Task: estimate the hybrid DFT (HSE06) result for a tetragonal MgSiAs2(001)/tetragonal AlInAs2(001) [zincblende (100)] stack, fit 2 (remark: not checked against measurements).
Answer: valence band offset of MgSiAs2 with respect to AlInAs2 -0.18 eV and conduction band offset of MgSiAs2 with respect to AlInAs2 0.16 eV

Q: What does DFT (r2SCAN) give for LiYb2OsO6 (No. 14)?
A: The Os-site V_zz is 4.63 ×10²¹ V/m² and the Os quadrupolar asymmetry parameter η_Q is 0.71.

Task: estimate the HSE06 + SOC result for electrons as charge carriers in TiPtSi (No. 216).
Answer: thermoelectric power at 900 K and a carrier density of 1e+18 cm⁻³ -734 μV K⁻¹, thermoelectric power at 900 K and a carrier density of 1e+19 cm⁻³ -537 μV K⁻¹, thermoelectric power at 900 K and a carrier density of 1e+20 cm⁻³ -344 μV K⁻¹ and thermoelectric power at 900 K and a carrier density of 1e+21 cm⁻³ -188 μV K⁻¹

Q: What does DFT (r2SCAN) give for SrCaAg (No. 107)?
A: The ħω_p is 4.06 eV, the root-mean-square Fermi velocity is 5.76 ×10⁵ m/s, the ρ_0λ product is 19.2 ×10⁻¹⁶ Ω m², the plasma frequency along the direction where it is lowest is 3.72 eV, the largest principal value of ω_p is 4.23 eV and the ρ × λ (best axis) is 17.1 ×10⁻¹⁶ Ω m².

Task: estimate the r2SCAN+rVV10 result for gold-197 Mössbauer spectra of FrCeAuTe3 (No. 63).
Answer: quadrupole splitting (QS) at the Au site -0.54 mm/s, Au-site V_zz -5.05 ×10²¹ V/m² and Au quadrupolar asymmetry parameter η_Q 0.18

Q: What does r2SCAN+rVV10 with HSE06 band edges give for a Gd substitutional on Sr (Gd_Sr) in Sr2AlGeP (No. 11) (2e site, x = 0.23, y = 0.25, z = 0.96, in the growth limit that most favours the defect) (remark: further charges may be stable)?
A: The defect formation energy at mid-gap is 0.57 eV.

Q: What does r2SCAN + SOC give for p-type carriers in jeremejevite (Al6(BO3)5F3) (remark: The holes are so heavy that they may hop rather than move in bands, which the calculation assumes)?
A: The maximum power factor per unit relaxation time (PF/τ) at 600 K is 13 ×10¹⁰ W/(m K² s) and the maximum power factor per unit relaxation time (PF/τ) at 900 K is 13 ×10¹⁰ W/(m K² s).

Q: What does DFT (r2SCAN) give for CuGaTeS (I212121)?
A: The Cu RMS displacement per axis at 0 K is 0.053 Å, the Ga RMS displacement per axis at 0 K is 0.044 Å, the Te RMS displacement per axis at 0 K is 0.038 Å and the S RMS displacement per axis at 0 K is 0.051 Å.

Task: estimate the HSE06 + SOC result for p-type carriers in K3Cu3P2 (No. 166).
Answer: maximum power factor per unit relaxation time (PF/τ) at room temperature 26 ×10¹⁰ W/(m K² s), maximum power factor per unit relaxation time (PF/τ) at 600 K 46 ×10¹⁰ W/(m K² s) and maximum power factor per unit relaxation time (PF/τ) at 900 K 53 ×10¹⁰ W/(m K² s)

Q: What does DFT (r2SCAN) give for Zr4PtGa (P4/mcc)?
A: The shortest Ga–Ga bond length is 2.72 Å, the shortest Pt–Pt bond length is 2.72 Å and the first-neighbor distance r(Zr–Pt) is 2.86 Å.

Task: estimate the r2SCAN+U result for ErVO3 (No. 62) (remark: 4f levels left out; 4f moments left out).
Answer: dE_g/dP -10.8 meV/GPa, calculated band gap volume deformation potential 2.21 eV, calculated direct band gap deformation potential ∂E_g,dir/∂ln V 2.05 eV and volume scaling exponent of the magnetic moment 0.13

Q: What does DFT (r2SCAN) give for VCrAl (No. 156)?
A: The slowest magnon speed is 150 km/s.

Q: What does r2SCAN+rVV10 with HSE06 band edges give for monolayer BiOCl on TaS2 (remark: this method failed a lab check: a barrier's change between two contacts, against spectra)?
A: The E_c − E_F at the interface is 1.264 eV.

Q: What does DFT (r2SCAN) give for Mn2RuIr (P4/mmm)?
A: The Ru NQCC (absolute value) is 27.5 MHz, the highest zero-field quadrupole resonance frequency of the Ru nuclei is 8.25 MHz, the Ir-site V_zz is 8.37 ×10²¹ V/m², the Ir quadrupolar asymmetry parameter η_Q is 0.00, the Ir NQCC (absolute value) is 165 MHz and the highest zero-field quadrupole resonance frequency of the Ir nuclei is 82.5 MHz.

Task: estimate the DFT (r2SCAN) result for gold-197 Mössbauer spectra of Pd2AuBi (No. 123).
Answer: quadrupole splitting (QS) at the Au site 0.89 mm/s, Au-site V_zz 8.39 ×10²¹ V/m² and Au quadrupolar asymmetry parameter η_Q 0.00

Task: estimate the DFT (r2SCAN) result for NaZnPO4 (P21/c) (at 300 K).
Answer: median MFP of heat-carrying phonons 27 nm and median relaxation time of heat-carrying phonons 9.7 ps

Task: estimate the DFT (r2SCAN) result for Y2CrAuC (P4/mmm).
Answer: Au-site V_zz 16.7 ×10²¹ V/m², Au quadrupolar asymmetry parameter η_Q 0.00, Au NQCC (absolute value) 221 MHz and highest zero-field quadrupole resonance frequency of the Au nuclei 110 MHz

Q: What does DFT (r2SCAN) give for iridium-193 Mössbauer spectra of TiIrPdZn (No. 119)?
A: The quadrupole splitting (QS) at the Ir site is 0.96 mm/s, the Ir-site V_zz is 6.26 ×10²¹ V/m² and the Ir quadrupolar asymmetry parameter η_Q is 0.00.

Q: What does r2SCAN+rVV10 and r2SCAN give for Cs2GeSe4 (No. 12)?
A: The effective mass of the hole polaron is 2.1 mₑ.

Q: What does r2SCAN + SOC give for MnNi3Al4 (No. 123)?
A: The magnetocrystalline anisotropy K is 0.17 MJ/m³ and the magnetic anisotropy ΔE is 0.10 meV per magnetic atom.

Task: estimate the r2SCAN + SOC result for YFeNiGe2 (No. 119).
Answer: Fe orbital moment for magnetization along the c axis 0.052 Bohr magnetons and Fe orbital moment for magnetization along [1 −1 0] 0.065 Bohr magnetons

Q: What does DFT (r2SCAN) give for CaAu(SeO3)2 (No. 15)?
A: The Au-site V_zz is 20.0 ×10²¹ V/m² and the Au quadrupolar asymmetry parameter η_Q is 0.51.

Task: estimate the HSE06 + SOC result for p-type carriers in Rb2KInF6 (No. 87) (remark: The holes are so heavy that they may hop rather than move in bands, which the calculation assumes).
Answer: thermoelectric power at 900 K and a carrier density of 1e+18 cm⁻³ 880 μV K⁻¹, thermoelectric power at 900 K and a carrier density of 1e+19 cm⁻³ 681 μV K⁻¹, thermoelectric power at 900 K and a carrier density of 1e+20 cm⁻³ 482 μV K⁻¹ and thermoelectric power at 900 K and a carrier density of 1e+21 cm⁻³ 282 μV K⁻¹

Q: What does r2SCAN + SOC give for Mg2Co3CrS8 (No. 166)?
A: The Cr orbital moment for magnetization along the c axis is -0.015 Bohr magnetons and the local orbital moment on Cr for spin quantisation along the a axis is -0.015 Bohr magnetons.

Q: What does r2SCAN+rVV10 give for C6H4Cl2N2NiO (No. 13) (300 K)?
A: The 100 × τ_4ph⁻¹/τ_total⁻¹ for heat-carrying modes is 12 and the wave-like tunneling share of κ_L in percent is 6.

Q: What does DFT (r2SCAN) give for Hf3TiO8 (No. 121)?
A: The effective mass of the hole polaron is 5.0 mₑ.

Q: What does DFT (r2SCAN) give for Ba2GeSi3O10 (No. 4)?
A: The u_rms(Si) along a at 298 K is 0.084 Å, the u_rms(Si) along b at 298 K is 0.081 Å, the Si c-axis RMS displacement at 298 K is 0.076 Å, the u_rms(O) along a at 298 K is 0.118 Å, the u_rms(O) along b at 298 K is 0.105 Å and the O c-axis RMS displacement at 298 K is 0.109 Å.

Q: What does DFT (r2SCAN) give for TiAuZnAl (Pmmm)?
A: The Au NQCC (absolute value) is 191 MHz and the highest zero-field quadrupole resonance frequency of the Au nuclei is 101 MHz.

Task: estimate the r2SCAN with HSE06 band edges result for a Si substitutional on Al (Si_Al) in alpha-CaAlF5 (No. 15) (defect formation energy minimized over growth conditions).
Answer: formation energy (charge +1, Fermi level at VBM) -5.21 eV, formation energy (charge 0, Fermi level at VBM) 3.24 eV and formation energy (charge -1, Fermi level at VBM) 10.64 eV

Q: What does DFT (r2SCAN) give for Ba2CaPd3O6 (No. 69) (300 K)?
A: The κ_lat (a axis) is 2.3 W/(m K), the phonon thermal conductivity along b is 0.76 W/(m K) and the phonon thermal conductivity parallel to c is 1.4 W/(m K).

Task: estimate the r2SCAN+rVV10 result for Cs2HgZrSe4 (Fddd).
Answer: Hg NQCC (absolute value) 133 MHz and highest zero-field quadrupole resonance frequency of the Hg nuclei 66.7 MHz

Task: estimate the r2SCAN + SOC result for p-type carriers in GeAs4Te7 (No. 164) (remark: The undoped crystal's own electrons and holes change the coefficient by 10 μV/K or more up to 10¹⁸ per cm³ at 300 K, up to 10¹⁹ at 600 K and up to 10²⁰ at 900 K, and the second set's often at heavier doping and lower temperature too. Those values, of which some even have their sign reversed, hang on the gap, and on giving electrons and holes the same relaxation time. r2SCAN usually makes a gap too narrow).
Answer: thermoelectric power at room temperature and a carrier density of 1e+20 cm⁻³ 115 μV K⁻¹ and thermoelectric power at room temperature and a carrier density of 1e+21 cm⁻³ -4 μV K⁻¹